Computed values

Compound	Symmetry	Theory	Result
Cu2GaF6	Pnnm	r2SCAN+U	copper electric field gradient (Vzz) -11.2 ×10²¹ V/m²; asymmetry parameter of the electric field gradient at Cu 0.06; absolute value of the nuclear quadrupole coupling constant of copper 59.7 MHz; highest Cu NQR frequency 29.9 MHz; gallium electric field gradient (Vzz) 2.06 ×10²¹ V/m²; asymmetry parameter of the electric field gradient at Ga 0.18
Pb2 Pd3 Se2	R-3m	r2SCAN	selenium electric field gradient (Vzz) 2.74 ×10²¹ V/m²; asymmetry parameter of the electric field gradient at Se 0.00
At2 Cl1	C2	r2SCAN+rVV10	chlorine electric field gradient (Vzz) -18.1 ×10²¹ V/m²; asymmetry parameter of the electric field gradient at Cl 0.94; absolute value of the nuclear quadrupole coupling constant of chlorine 35.8 MHz; highest Cl NQR frequency 20.4 MHz
I8 Pu3 Rb1	R-3m	r2SCAN+rVV10	rubidium electric field gradient (Vzz) 1.43 ×10²¹ V/m²; asymmetry parameter of the electric field gradient at Rb 0.00; absolute value of the nuclear quadrupole coupling constant of rubidium 4.60 MHz; highest Rb NQR frequency 2.30 MHz
C₁₂H₁₉Ga	P-1	r2SCAN+rVV10	gallium electric field gradient (Vzz) 36.3 ×10²¹ V/m²; asymmetry parameter of the electric field gradient at Ga 0.14; absolute value of the nuclear quadrupole coupling constant of gallium 150 MHz; highest Ga NQR frequency 75.3 MHz
Hf1 Sc7 Zr4	P2/m	r2SCAN	hafnium electric field gradient (Vzz) -6.87 ×10²¹ V/m²; asymmetry parameter of the electric field gradient at Hf 0.90; absolute value of the nuclear quadrupole coupling constant of hafnium 560 MHz; highest Hf NQR frequency 110 MHz
La3Al2TiO9	C2/m	r2SCAN+U	aluminum electric field gradient (Vzz) 0.102 ×10²¹ V/m²; asymmetry parameter of the electric field gradient at Al 0.09; absolute value of the nuclear quadrupole coupling constant of aluminum 0.360 MHz; highest Al NQR frequency 0.108 MHz; titanium electric field gradient (Vzz) 6.87 ×10²¹ V/m²; asymmetry parameter of the electric field gradient at Ti 0.27
MgCo2(PO4)2	C2/c	r2SCAN+U	magnesium electric field gradient (Vzz) 0.95 ×10²¹ V/m²; asymmetry parameter of the electric field gradient at Mg 0.35; absolute value of the nuclear quadrupole coupling constant of magnesium 4.58 MHz; highest Mg NQR frequency 1.34 MHz
Al1 Sc1 Sn1 Zn1	Pmmm	r2SCAN	tin electric field gradient (Vzz) 15.5 ×10²¹ V/m²; asymmetry parameter of the electric field gradient at Sn 0.02
La3Cu4Ge2	C2/m	r2SCAN	germanium electric field gradient (Vzz) 1.72 ×10²¹ V/m²; asymmetry parameter of the electric field gradient at Ge 0.01; absolute value of the nuclear quadrupole coupling constant of germanium 8.14 MHz; highest Ge NQR frequency 1.36 MHz
Ag2 Na1	Fd-3m	r2SCAN	sodium electric field gradient (Vzz) 0.00 ×10²¹ V/m²; silver electric field gradient (Vzz) -11.2 ×10²¹ V/m²; asymmetry parameter of the electric field gradient at Ag 0.00
C7H4Ag2O6S	C2/c	r2SCAN+rVV10	sulfur electric field gradient (Vzz) -1.81 ×10²¹ V/m²; asymmetry parameter of the electric field gradient at S 0.69; absolute value of the nuclear quadrupole coupling constant of sulfur 3.04 MHz; highest S NQR frequency 1.64 MHz
Ba2 Ga1 Sb2	Ibam	r2SCAN+rVV10	barium electric field gradient (Vzz) -1.83 ×10²¹ V/m²; asymmetry parameter of the electric field gradient at Ba 0.94; absolute value of the nuclear quadrupole coupling constant of barium 10.5 MHz; highest Ba NQR frequency 5.95 MHz; gallium electric field gradient (Vzz) -0.29 ×10²¹ V/m²; asymmetry parameter of the electric field gradient at Ga 0.40
Br4 Ce1 Na1	C2/m	r2SCAN+rVV10	sodium electric field gradient (Vzz) 0.39 ×10²¹ V/m²; asymmetry parameter of the electric field gradient at Na 0.59; absolute value of the nuclear quadrupole coupling constant of sodium 0.992 MHz; highest Na NQR frequency 0.524 MHz
Co1 Nb1 Se3 Tl1	P2₁/m	r2SCAN	niobium electric field gradient (Vzz) -5.72 ×10²¹ V/m²; asymmetry parameter of the electric field gradient at Nb 0.30; absolute value of the nuclear quadrupole coupling constant of niobium 44.3 MHz; highest Nb NQR frequency 7.33 MHz
Ta4GeB3	P63/mmc	r2SCAN	germanium electric field gradient (Vzz) -14.4 ×10²¹ V/m²; asymmetry parameter of the electric field gradient at Ge 0.00; absolute value of the nuclear quadrupole coupling constant of germanium 68.2 MHz; highest Ge NQR frequency 11.4 MHz
Cu4 Si4 Zr3	Immm	r2SCAN	copper electric field gradient (Vzz) -1.90 ×10²¹ V/m²; asymmetry parameter of the electric field gradient at Cu 0.63; absolute value of the nuclear quadrupole coupling constant of copper 10.1 MHz; highest Cu NQR frequency 5.38 MHz
Ba1 Cs6 I8	R-3	r2SCAN+rVV10	cesium electric field gradient (Vzz) 2.20 ×10²¹ V/m²; asymmetry parameter of the electric field gradient at Cs 0.95; absolute value of the nuclear quadrupole coupling constant of cesium 0.183 MHz; highest Cs NQR frequency 0.035 MHz; barium electric field gradient (Vzz) 0.60 ×10²¹ V/m²; asymmetry parameter of the electric field gradient at Ba 0.00
EuTiSbO6	P312	r2SCAN	titanium electric field gradient (Vzz) 1.64 ×10²¹ V/m²; asymmetry parameter of the electric field gradient at Ti 0.01; absolute value of the nuclear quadrupole coupling constant of titanium 9.77 MHz; highest Ti NQR frequency 2.09 MHz; antimony electric field gradient (Vzz) 2.46 ×10²¹ V/m²; asymmetry parameter of the electric field gradient at Sb 0.00
Hf1 In1 N1 Ti2	P4/mmm	r2SCAN	nitrogen electric field gradient (Vzz) 1.10 ×10²¹ V/m²; asymmetry parameter of the electric field gradient at N 0.06; absolute value of the nuclear quadrupole coupling constant of nitrogen 0.543 MHz; highest N NQR frequency 0.415 MHz
YMg2Sn2	P4/mmm	r2SCAN	tin electric field gradient (Vzz) 10.6 ×10²¹ V/m²; asymmetry parameter of the electric field gradient at Sn 0.00
Ac3 N8 P2 Pa1	P-3m1	r2SCAN	protactinium electric field gradient (Vzz) -18.7 ×10²¹ V/m²; asymmetry parameter of the electric field gradient at Pa 0.00; phosphorus electric field gradient (Vzz) -4.33 ×10²¹ V/m²; asymmetry parameter of the electric field gradient at P 0.00
C₁₈H₁₀CuN₄O₄	P-1	r2SCAN+rVV10	copper electric field gradient (Vzz) 19.9 ×10²¹ V/m²; asymmetry parameter of the electric field gradient at Cu 0.17; absolute value of the nuclear quadrupole coupling constant of copper 106 MHz; highest Cu NQR frequency 53.2 MHz
C₁₆H₁₆O₄S	P-1	r2SCAN+rVV10	sulfur electric field gradient (Vzz) -1.34 ×10²¹ V/m²; asymmetry parameter of the electric field gradient at S 0.50; absolute value of the nuclear quadrupole coupling constant of sulfur 2.25 MHz; highest S NQR frequency 1.17 MHz
La2Cu2AsO2Se	P4mm	r2SCAN	copper electric field gradient (Vzz) -1.27 ×10²¹ V/m²; asymmetry parameter of the electric field gradient at Cu 0.99; absolute value of the nuclear quadrupole coupling constant of copper 6.76 MHz; highest Cu NQR frequency 3.89 MHz; arsenic electric field gradient (Vzz) -13.3 ×10²¹ V/m²; asymmetry parameter of the electric field gradient at As 0.00
Dy3Rh4Ge13	Pm-3n	r2SCAN	rhodium electric field gradient (Vzz) 2.44 ×10²¹ V/m²; asymmetry parameter of the electric field gradient at Rh 0.00
Eu2 Re6 S11	R-3c	r2SCAN	europium electric field gradient (Vzz) -8.82 ×10²¹ V/m²; asymmetry parameter of the electric field gradient at Eu 0.00; absolute value of the nuclear quadrupole coupling constant of europium 193 MHz; highest Eu NQR frequency 57.8 MHz; rhenium electric field gradient (Vzz) 9.73 ×10²¹ V/m²; asymmetry parameter of the electric field gradient at Re 0.48
Ca2Zn2Ga	C2/c	r2SCAN	calcium electric field gradient (Vzz) 1.83 ×10²¹ V/m²; asymmetry parameter of the electric field gradient at Ca 0.63; absolute value of the nuclear quadrupole coupling constant of calcium 1.81 MHz; highest Ca NQR frequency 0.371 MHz; zinc electric field gradient (Vzz) 2.61 ×10²¹ V/m²; asymmetry parameter of the electric field gradient at Zn 0.58
Ca1 Cu1 O2	P2₁/m	r2SCAN+U	calcium electric field gradient (Vzz) -3.07 ×10²¹ V/m²; asymmetry parameter of the electric field gradient at Ca 0.28; absolute value of the nuclear quadrupole coupling constant of calcium 3.03 MHz; highest Ca NQR frequency 0.644 MHz; copper electric field gradient (Vzz) -10.1 ×10²¹ V/m²; asymmetry parameter of the electric field gradient at Cu 0.36
Cu1 Mg1 Sb1 Se3	P2₁/m	r2SCAN	copper electric field gradient (Vzz) 9.31 ×10²¹ V/m²; asymmetry parameter of the electric field gradient at Cu 0.30; absolute value of the nuclear quadrupole coupling constant of copper 49.5 MHz; highest Cu NQR frequency 25.1 MHz; magnesium electric field gradient (Vzz) -2.38 ×10²¹ V/m²; asymmetry parameter of the electric field gradient at Mg 0.09
Zr6Zn23As	Fm-3m	r2SCAN	zirconium electric field gradient (Vzz) 2.53 ×10²¹ V/m²; asymmetry parameter of the electric field gradient at Zr 0.00; absolute value of the nuclear quadrupole coupling constant of zirconium 10.8 MHz; highest Zr NQR frequency 3.23 MHz; arsenic electric field gradient (Vzz) 0.00 ×10²¹ V/m²
Rb4 S12 Sn1 U3	Im-3m	r2SCAN+rVV10	rubidium electric field gradient (Vzz) 0.39 ×10²¹ V/m²; asymmetry parameter of the electric field gradient at Rb 0.00; absolute value of the nuclear quadrupole coupling constant of rubidium 1.25 MHz; highest Rb NQR frequency 0.625 MHz; tin electric field gradient (Vzz) 0.00 ×10²¹ V/m²